With DFT (PBE), we obtain for the neutral point defect V_Cu in cubic Cu2Mg (Fd-3m, #227) (24-atom cell) a N(E) within ~0.4 eV of EF of 0.364 states/eV per atom.

With DFT (PBE), we obtain for a (010)-oriented orthorhombic Zn2CdO3 surface (Imm2, #44) (20.4 Å film) a CBM depth below vacuum of 5.6 eV.